[r²SCAN ΔSCF on HSE06 geometries] SiO2/Si(110) interface, Si atom (bonded to 1 H at 1.48 Å, 1 O at 1.76 Å and 2 Si at 2.33 to 2.34 Å; bonded to the added H; 0.9 Å into the Si from the interface) at interstitial H (charge +1; 0.1 Å into the amorphous SiO2 from the interface) in a stack (remark: atoms' shifts narrowly missed their lab check; one small model of the interface; atoms move off their sites; the frozen core made Si's shifts 12% too large in test molecules): change in the same atom's Si 2p binding energy on introducing the defect = 0.93 eV